{"compound": "C40 CrSi2", "space_group": "P6222", "system": "(0001) surface, no spin", "method": "r²SCAN", "specific surface energy [J/m^2]": 2.00}
{"compound": "Sn3GeO8 (111)", "space_group": "Cmmm", "method": "r²SCAN", "specific surface energy [J/m^2]": 1.54}
{"compound": "BeSb2O6 (103)", "space_group": "P42/mnm", "method": "r²SCAN", "specific surface energy [J/m^2]": 1.04}
{"compound": "HoWO4Br (100)", "space_group": "P-1", "method": "r²SCAN", "remark": "perhaps lowered by a distortion", "specific surface energy [J/m^2]": 0.71}
{"compound": "Ca3SnO (10-11)", "space_group": "R-3m", "method": "r²SCAN", "specific surface energy [J/m^2]": 1.01}
{"compound": "CuMgBe2AlO5 (11-23)", "space_group": "R3m", "method": "r²SCAN", "remark": "may be polar", "specific surface energy [J/m^2]": 1.27}
{"compound": "Cd4Te3S", "space_group": "I-42m", "system": "(103) surface", "method": "r2SCAN+rVV10", "specific surface energy [J/m^2]": 0.54}
{"compound": "Zr5Pt2In4 (001)", "space_group": "Pnma", "method": "r²SCAN", "specific surface energy [J/m^2]": 1.55}
{"compound": "Ag2CdSiSe2S2 (310)", "space_group": "C2", "method": "r²SCAN", "specific surface energy [J/m^2]": 0.38}
{"compound": "ScTaGe (0001)", "space_group": "P-62m", "method": "r²SCAN", "specific surface energy [J/m^2]": 1.94}
{"compound": "Cs4Ag2VAsTe8", "space_group": "P-1", "system": "(011) surface", "method": "r2SCAN+rVV10", "specific surface energy [J/m^2]": 0.21}
{"compound": "Ti4P3", "space_group": "I-43d", "system": "(310) surface", "method": "r²SCAN", "specific surface energy [J/m^2]": 1.57}
{"compound": "Pt2Sc2O7 (111)", "space_group": "Fd-3m", "method": "r²SCAN", "remark": "may be polar", "specific surface energy [J/m^2]": 1.78}
{"compound": "Sr4As2O (101)", "space_group": "P4/nmm", "method": "r²SCAN", "specific surface energy [J/m^2]": 0.52}
{"compound": "Pt2Ge5", "space_group": "C2/c", "system": "(30-1) surface", "method": "r²SCAN", "specific surface energy [J/m^2]": 0.73}
{"compound": "Sr4Be4Ge19", "space_group": "I-43m", "system": "(321) surface", "method": "r²SCAN", "remark": "may be polar", "specific surface energy [J/m^2]": 1.00}
{"compound": "Mg2TlSn2As5 (010)", "space_group": "P1", "method": "r2SCAN+rVV10", "specific surface energy [J/m^2]": 0.71}
{"compound": "OsB", "space_group": "P-6m2", "system": "(11-20) surface", "method": "r²SCAN", "specific surface energy [J/m^2]": 3.57}
{"compound": "Zn2Sn2AsP3 (001)", "space_group": "C2", "method": "r²SCAN", "specific surface energy [J/m^2]": 0.76}
{"compound": "SrZn3Te4 (102)", "space_group": "I-42m", "method": "r²SCAN", "specific surface energy [J/m^2]": 0.20}
{"compound": "BaSi7P10", "space_group": "P1", "system": "(001) surface", "method": "r2SCAN+rVV10", "remark": "may be polar", "specific surface energy [J/m^2]": 0.91}
{"compound": "Hg6Si2O7 (111)", "space_group": "C2/m", "method": "r²SCAN", "specific surface energy [J/m^2]": 0.29}
{"compound": "BaSr2BiBr3", "space_group": "P4/mmm", "system": "(102) surface", "method": "r²SCAN", "specific surface energy [J/m^2]": 0.36}
{"compound": "Mo3Ge2Si4 (001)", "space_group": "Fmmm", "method": "r²SCAN", "specific surface energy [J/m^2]": 2.02}
{"compound": "PtIn (211)", "space_group": "Pm-3m", "method": "r²SCAN", "specific surface energy [J/m^2]": 0.75}
{"compound": "BaSiS3 (011)", "space_group": "Pnma", "method": "r²SCAN", "specific surface energy [J/m^2]": 0.33}
{"compound": "Cs2WO4 (001)", "space_group": "Pnma", "method": "r²SCAN", "specific surface energy [J/m^2]": 0.21}
{"compound": "ThZrBi (001)", "space_group": "P4/nmm", "method": "r2SCAN+rVV10", "specific surface energy [J/m^2]": 1.33}
{"compound": "Ag8PbMg16CdGa6S32 (201)", "space_group": "P222", "method": "r²SCAN", "specific surface energy [J/m^2]": 0.61}
{"compound": "Sc2TeS2 (011)", "space_group": "Immm", "method": "r²SCAN", "specific surface energy [J/m^2]": 0.38}
{"compound": "Lu12Zr10GeSiO42 (100)", "space_group": "Cm", "method": "r²SCAN", "specific surface energy [J/m^2]": 1.33}
{"compound": "W3TeS5 (10-13)", "space_group": "P31m", "method": "r²SCAN", "remark": "may be polar", "specific surface energy [J/m^2]": 0.87}